{"compound": "SiH3CH3* → SiH2CH3* + H* step on Si-terminated t-MoSi2(112) at a CH3 precoverage of 6.5 nm⁻²", "system": "A = 1.24 nm²", "method": "RPBE//rev-vdW-DF2", "remark": "the surface itself rearranges; an adsorbed state may be short-lived; the layer has a lower arrangement that the search missed; the barrier may be far too high, as the path may not begin at the reactant's lowest pose; counts from the reactant's rearranged layer; the top may be too high, as its layer is in a higher form than the reactant's; may include a further rebuilding of the surface; the barrier may be far too high, as the top wasn't joined to the reactant; no saddle, as the path falls straight to the products", "highest energy on the proposed pathway, referenced to products adsorbed on separate slabs [eV]": 0.98}
{"compound": "N vacancy near the Si3N4-on-Si(001) interface after H addition to the defect", "system": "z = 0.3 Å into amorphous Si3N4, with z = 0 at interface 1", "method": "r2SCAN", "remark": "one site in one model; the defect moves or rebonds away from this site; the passivant doesn't stay bonded at the defect; includes a wider rearrangement of the stack; not checked against measurements", "H passivation (binding) energy vs. interstitial H at 4.3 Å depth in amorphous Si3N4, EF − EV = 0 in Si, positive if bound [eV]": -0.48, "Eb,H (positive if bound) w.r.t. interstitial H 4.3 Å into amorphous Si3N4 at mid-gap EF of Si [eV]": -0.48}
{"compound": "gas-phase silyl group transfer between Ti(CH3)Cl3 and SiH2Cl2 producing Ti(SiHCl2)Cl3 and CH4", "method": "ωB97M-V//ωB97X-D3(BJ)", "Eckart tunneling correction factor for the highest transition state at 100 °C": 2.1, "Eckart tunneling correction factor for the highest transition state at 200 °C": 1.6, "Eckart tunneling correction factor for the highest transition state at 300 °C": 1.3, "Eckart tunneling correction factor for the highest transition state at 400 °C": 1.2}
{"compound": "CH on the Al/Co-terminated (110) surface of CoAl at an initial CO coverage of 4.4 nm⁻²", "system": "A = 0.91 nm²", "method": "rev-vdW-DF2", "net Bader charge of the adsorbate [e]": -0.87, "adsorption-induced work function change [eV]": -0.15, "highest unscaled harmonic adsorbate frequency ω_max [cm^-1]": 2982}
{"compound": "dissociation of adsorbed N2O into adsorbed NO and N on (CH3)3CN-precovered Mo(110) (2.9 (CH3)3CN per nm²)", "system": "A = 1.75 nm²", "method": "rev-vdW-DF2", "d(N–N) at the saddle point for the bond being cleaved [Å]": 1.59, "ν‡ (magnitude of the imaginary frequency, fixed slab) [cm^-1]": 205, "q_ads(TS), net Bader charge [e]": -1.55, "zero-point energy correction to the forward activation energy [eV]": -0.03}
{"compound": "rutile tin(IV) oxide", "system": "tantalum atom occupying a tin lattice site neighboring a gallium atom occupying a tin lattice site (Ta_Sn–Ga_Sn), charge +1, spin 1/2, about Cs symmetry, nucleus: Ga with 5 O at 1.94 to 2.16 Å, part of the defect, 2.16 Å from the atom with the most spin", "method": "HSE06", "remark": "the isotropic part lacks core polarization", "principal value of A(⁶⁹Ga) closest to zero [MHz]": -33.3, "middle principal value of A(⁶⁹Ga) by magnitude [MHz]": -34.9, "largest-magnitude principal value of the ⁶⁹Ga hyperfine tensor [MHz]": -36.4}
{"compound": "Si(OCH3)4 + CH3 → Si(OCH2)(OCH3)3 + CH4 (abstraction, gas phase)", "method": "transition-state theory with Eckart tunneling on r²SCAN-D4//ωB97X-D3(BJ)", "log₁₀ of the rate coefficient in cm³ molecule⁻¹ s⁻¹ at 100 °C in the high-pressure limit": -16.3, "log₁₀ of the rate coefficient in cm³ molecule⁻¹ s⁻¹ at 200 °C in the high-pressure limit": -15.7, "log₁₀ of the rate coefficient in cm³ molecule⁻¹ s⁻¹ at 300 °C in the high-pressure limit": -15.2, "log₁₀ of the rate coefficient in cm³ molecule⁻¹ s⁻¹ at 400 °C in the high-pressure limit": -14.8}
{"compound": "Ti2AlN", "space_group": "No. 194", "system": "silver diffusing by the vacancy mechanism, substituting for Al, as a complex with a vacant Al site", "method": "PBEsol on r²SCAN geometries", "remark": "not checked against measurements; activation energies built on it missed their lab check", "in-plane migration barrier, (001) plane [eV]": 0.77, "energy of the highest solute–vacancy exchange transition state above the lowest-energy solute–vacancy pair [eV]": 0.67}
{"compound": "baddeleyite-type hafnium(IV) oxide", "system": "zirconium atom occupying a hafnium lattice site neighboring a scandium atom occupying a hafnium lattice site (Zr_Hf–Sc_Hf), charge -1, atom: Zr with 7 O at 2.02 to 2.28 Å, part of the defect", "method": "r2SCAN", "net Bader charge on Zr in the ground state [e]": 2.65}
{"compound": "CH3CH2I* → C2H5* + I* on Cp-precovered Rh(111) (1.9 Cp/nm²)", "system": "A = 1.57 nm²", "method": "harmonic transition-state theory on optB88-vdW//rev-vdW-DF2", "remark": "the same calculation in rev-vdW-DF2 missed its lab check on clean surfaces' barriers", "log10 of the forward rate coefficient in s⁻¹ at 200 °C": 9.7, "log10 of the forward rate coefficient in s⁻¹ at 300 °C": 10.3, "log10 of the forward rate coefficient in s⁻¹ at 400 °C": 10.7, "log10 of the reverse reaction rate per site in s⁻¹ at unit coverages and 300 °C": -1.9}
{"compound": "dinickel silicide (Ni2Si)", "space_group": "No. 62", "system": "freestanding nanowire (growth direction [010], diameter 1.05 nm), 30 atoms per unit cell, composition Ni20Si10", "method": "RPBE on rescaled r²SCAN geometries", "remark": "not checked against measurements", "E − E_bulk per atom at 0 K [eV/atom]": 0.496, "excess energy normalized by the nominal surface area at 0 K [J m-2]": 1.88}
{"compound": "H-terminated Si(100)-(2×1) (one H per dimer atom)", "system": "band of the rock of CH3 bonded to O (4 modes per cell) at the reacting site after the step Si-H* + SiPh(OMe)3 → Si-SiPh(OMe)2* + MeOH, simulation cell of 1.2 nm²", "method": "PBEsol", "remark": "the product may have lower forms", "intensity-weighted harmonic frequency ΣI_iω_i/ΣI_i [cm^-1]": 1150}
{"compound": "Al replacing Ga near the interface between pseudomorphic Al0.25Ga0.75N and the GaN(0001) substrate", "system": "6.2 Å into GaN from interface 1, Ga-polarity (0001) face of GaN touching Al0.25Ga0.75N, 4 bonds to N", "method": "TASK", "remark": "one site in one model; shallow levels aren't counted", "sole stable charge state within the GaN band gap [e]": 0.00}
{"compound": "α-cristobalite SiO2(101) with 4.9 single silanols per nm²", "system": "reaction O-AlEt(OH)* + H2O → O-Al(OH)2* + C2H6 (co-reactant's ligand exchange; following O-H* + AlEt3 → O-AlEt2* + C2H6 and then O-AlEt2* + H2O → O-AlEt(OH)* + C2H6; the grafted Al is bonded to one O and one OH of the surface), 1.63 nm² cell", "method": "r²SCAN+rVV10", "lower bound on the magnitude of the unstable-mode frequency at the transition state [cm^-1]": 1114}
{"compound": "reaction AlH3(N(CH3)3)* → AlH2(N(CH3)3)* + H* on Al-terminated Al3Ta(110) precovered with 17.9 Ta per nm²", "system": "A = 1.4 nm²", "method": "optB88-vdW//rev-vdW-DF2", "remark": "the same calculation in rev-vdW-DF2 missed its lab check on clean surfaces' barriers; a bond is so stretched that an adsorbate may be little more than its pieces; an adsorbed state may be short-lived; it may split as it lands; no saddle, as the path falls straight to the products", "barrier along the proposed path, relative to the adsorbed reactant [eV]": 0.13}
{"compound": "diffusion of H along the fcc Ir Σ5 (210)[001] symmetric tilt GB", "method": "r2SCAN", "remark": "this method missed its lab check", "ΔE_sub of H relative to the most stable H state there [eV]": 0.92, "energy of interstitial H above the most favourable H configuration there [eV]": 0.00}
{"compound": "gallium zinc oxide (amorphous, 5 Ga per 1 Zn)", "system": "O atom (bonded to 3 Ga; 3.53 Å from the defect) at an O vacancy (charge 0; the missing O was bonded to 3 Ga; nearest metals Ga at 1.2 Å, Ga at 1.7 Å, Ga at 2.6 Å, Ga at 3.1 Å and Ga at 3.1 Å)", "method": "HSE06 on r²SCAN geometries", "remark": "such values missed their lab check; a learned potential made the glass; includes a lasting rearrangement of the glass", "NQCC C_Q for ¹⁷O [MHz]": 5.60}
{"compound": "4H-carborundum", "system": "interstitial nitrogen neighboring antisite silicon on the carbon sublattice (N_i–Si_C), ground-state structure at each charge state q", "method": "DD-r²SCAN", "remark": "the pair may not be bound; not checked against measurements", "relaxation volume of the defect with charge -1, electron chemical potential at the VBM [Å3]": 26.0, "relaxation volume ΔV_rel of the -1 charge state, Fermi energy at the conduction band edge [Å3]": 25.6, "strain derivative of the defect formation energy, dE_f/dε, for biaxial tension in the (001) plane, q = -1, EF at the VBM [meV/%]": -724, "lowest slope of formation energy vs. tensile strain among defect orientations, uniaxial stress along [100], charge -1, Fermi level at the valence band maximum [meV/%]": -373, "max. dE_f/dε over orientations (uniaxial stress ∥ [100], tensile ε > 0, q = -1, EF = E_VBM) [meV/%]": -216}
{"compound": "indium gallium zinc oxide (InGaZnO4)", "space_group": "No. 10", "system": "tungsten atom occupying an indium lattice site neighboring a hafnium atom occupying an indium lattice site (W_In–Hf_In), ordered cation sublattice, on the In site of 6 O neighbours (2.19 Å mean bond length) and the In site of 6 O neighbours (2.19 Å mean bond length), net spin 1 μB at +3, 2 μB at +2, in a metastable state at +2", "method": "DD-r²SCAN", "remark": "the pair isn't bound at some charges", "trap level Et − Ev (+3/+2) [eV]": 2.96, "trap depth Ec − Et (+3/+2) [eV]": 1.12}
{"compound": "2H-aluminium nitride", "system": "scandium atom occupying an aluminum lattice site neighboring a lithium atom occupying an aluminum lattice site (Sc_Al–Li_Al), charge -1, spin 1/2, about Cs symmetry, nucleus: Sc with 5 N at 2.03 to 2.78 Å, part of the defect, 2.05 Å from the atom with the most spin", "method": "DD-PBE0 on HSE06 geometries", "spin-up minus spin-down electron count in the atom's Voronoi cell [electrons]": 0.002}
{"compound": "InN (space group P6_3mc) doped with 8.9×10²⁰ cm⁻³ of S replacing 2.78% of the N atoms", "system": "periodic charge-neutral doping, pristine r2SCAN lattice constants, SOC not included", "method": "TASK on r²SCAN geometries", "remark": "not checked against measurements", "EF − EC [eV]": 1.519}
{"compound": "indium zinc oxide (amorphous, 1 In per 3 Zn)", "system": "In atom (bonded to 5 O; 3.70 Å from the defect) at an O vacancy with one H 3.5 Å away (charge -1; as H on metal; the missing O was bonded to 1 In and 3 Zn; the metals nearest to the vacant site are Zn at 1.5 Å, Zn at 2.0 Å, Zn at 2.1 Å, In at 2.1 Å and In at 3.5 Å)", "method": "LAK on r²SCAN geometries", "remark": "such values missed their lab check, which had only other elements; a learned potential made the glass; it may ionize in a larger cell; metals trap two of the electrons, and in HSE06 such forms are almost never as stable as charge +1", "indium-115 quadrupolar coupling C_Q [MHz]": -161}
{"compound": "anatase titanium(IV) oxide", "space_group": "No. 141", "system": "cobalt atom occupying a titanium lattice site (Co_Ti), charge 0, spin 1/2, about C2v symmetry, nucleus: Ti with 6 O at 1.92 to 2.00 Å, 3.03 Å from the atom with the most spin, mean of 2 alike", "method": "r²SCAN on HSE06 geometries", "remark": "not checked against measurements; a lower, rearranged state exists", "⁴⁷Ti quadrupolar coupling constant [MHz]": -10.9}
{"compound": "strontium monoxide (SrO)", "space_group": "No. 225", "system": "(210) cleavage, both surfaces Sr–O terminated, initial interplanar distance 1.15 Å at the cleavage plane", "method": "r2SCAN", "normal traction Tn at rigid opening δ = 0.15 Å [GPa]": 7.00, "normal traction Tn at rigid opening δ = 0.3 Å [GPa]": 11.0, "normal traction Tn at rigid opening δ = 0.45 Å [GPa]": 13.0, "normal traction Tn at rigid opening δ = 0.6 Å [GPa]": 13.6, "normal traction Tn at rigid opening δ = 0.8 Å [GPa]": 13.2, "normal traction Tn at rigid opening δ = 1.05 Å [GPa]": 11.8}